With PBEsol, we obtain for IrRu3Cu2 in P-3m1 a formation energy from the elements of 0.14 eV atom⁻¹.

With rev-vdW-DF2, we obtain for Sn2Ti2ZrSe10 in C2/m a formation energy from the elements of -0.83 eV atom⁻¹.

With HSE06, we obtain for Ru3Ti5 in P4/mmm (remark: doubtful: it includes the strain energy of another functional's geometry) a formation energy from the elements of -0.75 eV atom⁻¹.

Calculations on NaCuCd4In2S8 in Amm2 with SevenNet-l3i5 (machine-learned potential) yield a formation energy from the elements of -0.65 eV atom⁻¹.

Calculations on Y9Al3S2O in P-3m1 with PBEsol yield a formation energy from the elements of -1.04 eV atom⁻¹.

Calculations on ordered Zr0.8Ti0.2In in P4/mmm with BEEF-vdW (remark: doubtful: it includes the strain energy of another functional's geometry) yield a formation energy from the elements of -0.24 eV atom⁻¹.

Calculations on WTaO4 in Pmn2_1 with PBEsol yield a formation energy from the elements of -2.28 eV atom⁻¹.

With AM05, we obtain for PtCoFe in P-6m2 (remark: doubtful: it includes the strain energy of another functional's geometry) a formation energy from the elements of -0.03 eV atom⁻¹.

Experimentally, UK2O4 (I4/mmm) has a formation enthalpy of -1921.3 kJ/mol (298 K). Calculations on UK2O4 in I4/mmm with PBEsol yield a formation energy from the elements of -2.66 eV atom⁻¹.

Calculations on La3CoBi in I4/mcm with PBEsol yield a formation energy from the elements of -0.50 eV atom⁻¹.

Calculations on CdHg2SeTe2 in Imm2 with HSE06 (remark: doubtful: it includes the strain energy of another functional's geometry) yield a formation energy from the elements of -0.41 eV atom⁻¹.

With HSE06, we obtain for ordered AlAs0.6Sb0.4 in Cm a formation energy from the elements of -0.47 eV atom⁻¹.

With r2SCAN, we obtain for CoLa2Ba in P-3m1 a formation energy from the elements of 0.04 eV atom⁻¹.

Calculations on Pd14NbTi in Cmmm with PBEsol yield a formation energy from the elements of -0.35 eV atom⁻¹.

Calculations on Cd3Se2Te in Fdd2 with HSE06 yield a formation energy from the elements of -0.70 eV atom⁻¹.

Calculations on TaAu4 in I4/mmm with HSE06 (remark: doubtful: it includes the strain energy of another functional's geometry) yield a formation energy from the elements of -0.04 eV atom⁻¹.